Calculated properties

initially clean rutile SnO2(110) with 3.1 adsorbed HF molecules per nm², lateral cell area of 1.29 nm² / r2SCAN+rVV10 (remark: from a provisional projection; sensitive to the slab's thickness) / initial mean ICOHP of intact O–Sn backbonds, surface O later bonded to 1 added H -6.07 eV / final-state average ICOHP of the unbroken back bonds to Sn of surface O atoms having 1 added H neighbors -4.21 eV
gaseous Zr(CH2tBu)(C5H5)2(Me) (CH2tBu has SMILES CC(C)(C)[CH2-]), from the crystal with space group Pbca, 8 formula units per primitive cell / rev-vdW-DF2 / magnitude of the molecular dipole 1.46 D / average Zr–C bond length 2.498 angstrom
amorphous SrTiO3, reaction Ti-O + HCl → Ti-Cl + H-O of one molecule with one Ti-O bond, lowest found in a search over such bonds / r2SCAN+rVV10 (remark: this method missed its lab check on reaction energies; a learned potential made the glass; the search is unsure in glasses with a metal; the attacked bond doesn't fully break; includes a lasting rearrangement of the glass) / energy of the product minus that of the free molecule plus the empty glass -1.56 eV
F on O's site in amorphous In-Ga-Zn oxide (In:Ga:Zn = 3:2:1), mean over 3 sites with 2 In + 2 Ga around the replaced O / HSE06 (remark: a learned potential made the glass; not checked against measurements; some of its traps are shallow in r2SCAN, and may ionise in a larger cell) / Ec − ε(-/+) -0.74 eV
amorphous In-Zn oxide (In:Zn = 1:3), O atom (neighbours Zn at 1.96 Å (which has 4 O), Zn at 2.05 Å (4 O), Zn at 2.09 Å (4 O), In at 2.16 Å (6 O)), defect-free, quenched sample 6, 1 eV broadening, energy scale calibrated to ZnO's measured peak / LAK with a full core hole on r2SCAN geometries (remark: not checked against measurements; a learned potential made the glass) / oxygen K-edge photoabsorption cross section at peak 1 of 3 1.14 Mb / absolute height of the 2nd of 3 peaks in the oxygen K-edge absorption spectrum 0.55 Mb / O K-edge XANES peak cross-section (peak 3 of 3) 0.49 Mb
a-Zr2Al2O7, reaction Zr-O + H2 → Zr-H + H-O of one molecule with one Zr-O bond, for one 2.21 Å Zr–O linkage taken as typical, its attacked Zr having 7 bonds to O and its outgoing O having 2 to Al and 1 to Zr, at 97° and 139° to the linkage / r2SCAN+rVV10 (remark: this method missed its lab check on reaction energies; a learned potential made the glass; other bonds change too; the search is unsure in glasses with a metal; the attacked bond doesn't fully break) / energy of the product minus that of the free molecule plus the empty glass 2.01 eV
wurtzite gallium(III) nitride, S_N-Mn_Ga complex, charge +1, Cs symmetry, local vibrational mode: the 2nd highest of 3, in a phonon gap / r²SCAN / mode kinetic energy fraction on the defect S 0.75 / kinetic energy fraction of the mode localized on a Ga neighbor at 2.25 Å from the defect S 0.07 / greater of the fractional contributions to the mode kinetic energy from the 2 Ga neighbours 2.24 Å away from the S of the defect 0.07 / squared amplitude of the normalised mass-weighted eigenvector on a Ga atom 2.24 Å from the defect S, smaller of 2 such values 0.06 / angle of the mode eigenvector to the crystallographic c axis at the defect's sulfur atom 67 degrees
reaction Co(iPr-dad)* → Co(CH3CH(CH3)NCHCNCH(CH3)CH3)* + H* on Co/Si-terminated CoSi2(110), iPr-dad: 1,4-diisopropyl-1,4-diazabutadiene / harmonic transition-state theory on optB88-vdW//rev-vdW-DF2 (remark: the same calculation in rev-vdW-DF2 missed its lab check on barriers; the barrier may be too low, as DFT didn't follow the whole path; the barrier may be far too high, as the path may not begin at the reactant's lowest pose) / log10 kf(200 °C) in s⁻¹ 5.9 / log10 kf(300 °C) in s⁻¹ 7.3 / log10 kf(400 °C) in s⁻¹ 8.4 / lg(k_rev/s⁻¹) at 300 °C, site-normalised, unit coverages 7.8
the gas-phase dissociative ionization e⁻ + Zr(NHMe)(NMe2)3 → Zr(NMe2)3⁺ + NHMe + 2 e⁻ / B2GP-PLYP-D3(BJ)//ωB97X-D3(BJ) (remark: not checked against measurements) / thermochemical onset at 0 K 9.10 eV
bare Cu(111), C atom (bonded to N and 3 C; one of 2 alike) of intact adsorbed Mo(NtBu)2(NMe2)2, coverage 0.67 per nm² / PBEsol ΔSCF on r2SCAN+rVV10 geometries (remark: not checked against measurements) / core-level C 1s binding-energy shift (relative to C bonded to N and 3 C in gaseous Mo(NtBu)2(NMe2)2, after adding the adsorbate-free surface's work function) 0.08 eV
the gas-phase protolysis NbH3F2 + H2 → NbH4F + HF / PBE0-D3(BJ)//ωB97X-D3(BJ) (remark: the same calculation in ωB97M-V missed its lab check on transition metals' reaction enthalpies) / enthalpy of reaction at 298 K 214.8 kJ/mol
the reactant complex of the gas-phase protolysis Ir(acac)(CO)2 + (CH3)2NNH2 → Ir(CH3N(CH3)NH)(CO)2 + Hacac, singlet; Hacac: acetylacetone (enol), acac: acetylacetonate / ωB97X-D3(BJ) / entropy minus the summed entropies of the isolated reactants, all at 1 bar and 298 K -161.3 J/(mol K) / net Hirshfeld charge on the first reactant moiety 0.01 e
O/Al(111) at a coverage of 10.9 atoms/nm², recoil ejection of O from the surface, 10.81 eV primary knock-on atom O, 0.02 Å deeper than the outermost atom, 3 O–Al bonds to the slab, directed along the normal toward vacuum, 0.83 nm² cell, 0 K, one simulation / r2SCAN molecular dynamics / peak magnitude of the restoring force acting on the O recoil 5.93 eV/Å / displacement of O along the outward surface normal at the maximum restoring force 0.89 angstrom / polar emission angle as the O comes clear of the surface 13 degrees / in-plane kinetic energy of O on leaving the surface 0.04 eV / instantaneous kinetic energy of the substrate atoms as the O breaks clear 0.94 eV / maximum displacement magnitude among slab atoms when the O recoil has just cleared the surface 1.13 angstrom
F on O's site in amorphous In-Zn oxide (In:Zn = 1:5), at an O site originally bonded to Zn at 1.96 Å, Zn at 1.99 Å, Zn at 2.01 Å, Zn at 2.09 Å / HSE06 (relaxed in HSE06) (remark: a learned potential made the glass; not checked against measurements; one site in one model; includes a lasting rearrangement of the glass) / incorporation energy of ½F2 into the O vacancy (initial charge 0, final charge +1, Fermi energy at the CBM, negative if exothermic) -5.12 eV / incorporation energy of ½F2 into the O vacancy (initial charge +2, final charge +1, Fermi energy at the CBM, negative if exothermic) -4.55 eV
cubic boron nitride, Cu at the B position, charge 0, spin 1, about C2v symmetry, nucleus: N with 4 B at 1.54 to 1.57 Å, 3.93 Å from the atom with the most spin, mean of 4 alike / HSE06 / net p-electron spin within the atom's projector augmented-wave sphere 0.011 electrons
amorphous SiO2 with 4.1 OH per nm², band of the antisymmetric C-H stretch of CH3 bonded to C (2 modes per cell) at the reacting site before the step O-H* + O-Si(nPr)Cl2* → (O)2Si(nPr)Cl* + HCl (earlier: Si(nPr)Cl3 binds at O-H and loses Cl as HCl), 1.5 nm² cell / PBEsol (remark: such values missed their lab check in r2SCAN+rVV10; one small patch, and a learned potential made the glass) / harmonic vibrational frequency (intensity-weighted average) 3030 1/cm
orthorhombic (Pca2_1) Hf0.5Zr0.5O2(001) ferroelectric capacitor with Ti-terminated TiN(111) electrodes at zero bias, 8 cation planes thick, ordered alloy, rock-salt TiN strained to fit the film, single domain, polarization counted from cubic fluorite, with Ga in place of all the outermost cations and 1/2 O removed for each outermost cation at its top interface, polarized toward the top interface, at the interface that the polarization points toward / r2SCAN+rVV10 (remark: not checked against measurements; an interface reacted) / d_int (last cation plane of the film to first plane of the electrode) 2.30 angstrom / buckling of the first electrode layer 0.13 angstrom / areal charge density σ of the nearer electrode half from Bader analysis 7.01 e/nm² / Bader atomic charge averaged over the film's outermost O atoms -1.29 e / largest outward offset of the film's O from its terminal cation layer 1.23 angstrom
monoclinic (P21/c) Hf0.25Zr0.75O2 with La on 6.25% of the cation sites and compensating vacancies on 1.56% of the O sites, stress-free, one quasi-random Zr23Hf7La2O63 cell / r²SCAN (remark: not checked against measurements) / E − E_Pca2_1 -26.3 meV per formula unit
tungsten (Im-3m, No. 229), interstitial C at the ⟨100⟩ edge dislocation, Burgers vector b = ⟨100⟩, ξ = ⟨011⟩, glide on (011), linear defect density of 1 per 8.9 Å / RPBE on PBEsol geometries (remark: the same calculation in r2SCAN missed its lab check) / segregation energy to the dislocation, sign chosen so that positive means attraction 2.86 eV
thermal ALD of ZrAl3 on Al-terminated D023-ZrAl3(110) from Zr(N(CH3)2)3Cp, then Al(CH3)3, doses: 10 Pa for 2 s then 100 Pa for 10 s, with 5 s purges / a mean-field microkinetic model on r2SCAN+rVV10//rev-vdW-DF2 (worse than guessing on published processes) (remark: this model missed its lab check; the model has no sink for the precursor's carbon, so any that stays limits growth; no growth of ZrAl3, with solid AlN favoured; that may be false, as this functional puts deposition too far uphill; the co-reactant alone keeps depositing its own metal) / net Al growth per cycle at 300 °C 0.79 atoms/nm² / net Zr growth per cycle at 300 °C 0.00 atoms/nm²
2H-molybdenum disulphide, H_i-Se_S complex, 2H polytype, at the measured lattice, charge -1, atom: S with 1 H at 1.44 Å and 3 Mo at 2.43 to 2.73 Å, 1.4 Å from the defect / PBEsol ΔSCF on r2SCAN geometries (remark: such values missed their lab check, which had only other elements) / S 2p core-level shift relative to the perfect crystal 0.01 eV
amorphous GaZnO_x (Ga/Zn = 2/1), O atom (bonded to 4 Ga; to 3 Ga without the defect; 2.65 Å from the defect) at an O vacancy holding two H (charge 0; as two H on metals; the missing O was bonded to 3 Ga; nearest metals Ga at 1.8 Å, Ga at 2.1 Å, Ga at 2.2 Å, Zn at 3.4 Å and Ga at 3.5 Å) / r²SCAN (remark: such values missed their lab check; a learned potential made the glass) / nuclear quadrupole coupling constant C_Q of ¹⁷O 4.11 MHz / η (EFG) 0.43
amorphous InZnO_x (In/Zn = 2/1), O atom (bonded to 1 In and 3 Zn; 3.06 Å from the defect) at an O vacancy holding one H (charge +1; as H on metal; the missing O was bonded to 1 In and 2 Zn; nearest metals Zn at 1.9 Å, In at 1.9 Å, Zn at 2.4 Å, In at 3.4 Å and In at 3.5 Å) / LAK on r2SCAN geometries (remark: such values missed their lab check; a learned potential made the glass) / nuclear quadrupole coupling constant C_Q of ¹⁷O 1.60 MHz
pristine (-111) facet of m-ZrO2, C atom (in C12H29N3Ta; bonded to N and 3 C) of reacted Ta(NtBu)(NEt2)3 (split into C12H29N3Ta (on O and Zr) and C4H10N (on Zr)), adsorbed at an areal density of 0.56/nm² / PBEsol ΔSCF on r2SCAN+rVV10 geometries (remark: its lab check passed, but had no case like this; other products may be lower) / C 1s BE (vs. E_vac of the adsorbate-free surface, one-point calibration to experiment) 291.22 eV
GaP(110) slab, otherwise clean, reaction AsH2* → AsH* + H* (decomposition of an adsorbed fragment; the group's H moves to a surface P atom that is three or more bonds from its site, and its As atom bonds to a surface P atom that is three or more bonds from its site) at two bonded surface atoms (Ga-AsH2 and P-H), periodic cell with a 1.25 nm² cross section / r2SCAN+rVV10 (remark: the saddle may be that of another motion) / change in outward electric dipole moment per cell on forming the activated complex from the unreacted surface -0.19 e Å
gaseous Te(OMe)2, name: dimethoxotellurium / binary-encounter-Bethe (BEB) theory on G0W0 levels//ωB97X-D3(BJ) (remark: not checked against measurements) / 70 eV total electron ionisation (EI) cross-section 14.7 Å² / 100 eV total electron ionisation (EI) cross-section 14.3 Å² / 200 eV total electron ionisation (EI) cross-section 11.4 Å² / 500 eV total electron ionisation (EI) cross-section 6.68 Å² / 1000 eV total electron ionisation (EI) cross-section 4.05 Å²
initial complex formed between SiH2I2 and HN(CH3)2 in the gas phase before protolytic cleavage to SiH2IN(CH3)2 and HI, calculated as a singlet / PW6B95-D3(BJ)//ωB97X-D3(BJ) (remark: not checked against measurements) / enthalpy relative to the separated reactants at 298 K -32.8 kJ/mol
CH3CH(CH3)OH adsorbed on the (111) surface of Ir precovered with 2.5 Me-amd per nm², 1.61 nm² cell, Me-amd: N,N'-dimethylacetamidinate / rev-vdW-DF2 (remark: this method missed its lab check on clean surfaces; the clean surface's cell may differ in width; it binds differently on the clean surface) / adsorption energy penalty vs. the clean surface (positive = weaker binding) 0.10 eV
antipolar orthorhombic (Pbca) ZrO2 co-doped with 6.25 cat.% Mg and 6.25 cat.% W, fully relaxed, single Zr28Mg2W2O64 SQS / HSE06 on r2SCAN+rVV10 geometries (remark: not checked against measurements) / HOMO energy relative to the polar Pca2_1 phase, anion-aligned -0.11 eV / conduction band minimum relative to that of the polar Pca21 phase (aligned at the anions) -0.10 eV
β-Si3N4 (P63/m), interstitial Ag, charge 0, spin 1/2, about C3h symmetry, nucleus: Si with 4 N at 1.73 to 1.74 Å, 6.05 Å from the atom with the most spin, mean of 6 alike / HSE06 (remark: the isotropic part lacks core polarization) / ²⁹Si Fermi contact term -2.15 MHz / A_dip(²⁹Si) (A∥ = A_iso + 2A_dip) -0.05 MHz
Si(111), with one Br on each top Si atom, etch step (*Si)3SiBr + H2O(g) → (*Si)3Si(OH) + HBr(g) (H2O replacing Br), 1.15 nm² cell / r2SCAN+rVV10 / ZPE correction to Ea (adsorbed state → TS) 0.00 eV / transition-state ZPVE relative to that of the separated reactants 0.03 eV / ZPE correction to the reactant adsorption energy 0.03 eV / zero-point contribution to ΔE_rxn from separated reactants to separated products -0.07 eV
transition state of the gas-phase protolysis NbH3Cp2 + HCOOH → NbH3(HCOO)Cp + CpH, on the singlet potential energy surface / ωB97X-D3(BJ) / Nb-C distance (breaking bond) 2.64 angstrom / MBO of the breaking Nb–C bond 0.70 / H-O distance (breaking bond) 1.29 angstrom / MBO of the breaking H–O bond 0.34 / length of the forming Nb–O bond 2.11 angstrom / Mayer bond order of the developing niobium–oxygen bond 0.44